Computed values

With MGGAC, we obtain for the (110) surface plane of MoFe2Al intermetallic [#225] (t_film = 10.2 Å) (remark: not the ground state; doubtful) a work function of 4.65 eV.
With DFT-r2SCAN, we obtain for the (110) surface plane of WIr2Al intermetallic [#123] (t_film = 6.0 Å) a work function of 4.92 eV.
With DFT-r2SCAN, we obtain for the (100) surface plane of palladium cobalt germanide (PdCo2Ge2) [#127] (t_film = 6.8 Å) a work function of 4.78 eV.
Calculations on the (001) surface plane of platinum gallium silicide (Pt2GaSi) [#11] (t_film = 6.2 Å) with DFT-HSE06 yield a work function of 3.84 eV.
Calculations on the (10-10) surface of Y2Ni3Cu [P63/mmc] (4.4 Å film) with N12 yield a work function of 2.88 eV.
With DFT-r2SCAN, we obtain for the (110) surface of Co4NiAl5 [P4/mmm] (4.0 Å film) a work function of 4.82 eV.
Calculations on the (101) surface of Rh5Cu [P4/mmm] (10.4 Å film) with SOGGA yield a work function of 4.71 eV.
Calculations on the (100) surface plane of LaRhGa3 intermetallic [#107] (t_film = 6.4 Å) with DFT-HSE06 yield a work function of 3.90 eV.
Calculations on the (10-10) surface of ScPt3Al2 [P63/mmc] (11.1 Å film) with r²SCAN+SOC yield a work function of 4.45 eV.
With HSEsol, we obtain for the (001) surface plane of MgHf5Ir6 intermetallic [#71] (t_film = 6.5 Å) (remark: doubtful) a work function of 4.55 eV.
Calculations on the (110) surface plane of rhodium silver silicide (Rh2AgSi) [#123] (t_film = 4.0 Å) with DFT-r2SCAN yield a work function of 4.73 eV.
With DFT-PBEsol, we obtain for a (11-20) film of RhPd (about 10 Å thick, with Au for the outermost Pd) a work function of 5.08 eV.
Calculations on the (11-20) surface plane of platinum iron oxide (PtFeO2) [#166] (t_film = 6.9 Å) with DFT-r2SCAN yield a work function of 4.43 eV.
With DFT-PBEsol, we obtain for the (100) surface of Ca4LaSe5 [I4/mmm] (8.3 Å film) a work function of 2.67 eV.
With DFT (LDA), we obtain for the (110) surface of AgZn4 [I4/m] (4.3 Å film) a work function of 4.37 eV.
With HSE06+D3(BJ), we obtain for a freestanding sheet of indium bismuth telluride (InBi2Te4) [#166] (number of layers: 1) a work function of 4.78 eV.
With r²SCAN+rVV10, we obtain for the (001) surface of Ni4Au3 [I4/mmm] (12.1 Å film) a work function of 5.03 eV.
Calculations on the (10-10) surface plane of Mg3Y3PtPd2 intermetallic [#189] (t_film = 19.0 Å) with WC yield a work function of 2.56 eV.
With DFT-r2SCAN, we obtain for the (11-20) surface of Ba2Au3 [R-3m] (11.9 Å film) a work function of 2.76 eV.
With DFT-PBEsol, we obtain for the (0001) surface plane of CaMg3Cu3 intermetallic [#176] (t_film = 4.2 Å) a work function of 2.87 eV.
With DFT-r2SCAN, we obtain for a (101) slab of RhAu4 intermetallic (approximately 10 Å thick, {531} in cubic notation, with platinum replacing the outermost gold) a work function of 5.51 eV.
With DFT-r2SCAN, we obtain for the (11-20) surface plane of LaPtPdIn intermetallic [#187] (t_film = 9.2 Å) a work function of 3.62 eV.
Calculations on the (11-20) surface plane of NaZr2AsTe2 [#166] (t_film = 5.9 Å) with rMS-RPBEl yield a work function of 3.81 eV.
With DFT-HSE06, we obtain for a (010) slab of LaNi2Zn5 intermetallic (slab thickness of about 7 Å, indexed in the ordered cell, Zn atoms nearest the surface replaced with Hg) a work function of 3.83 eV.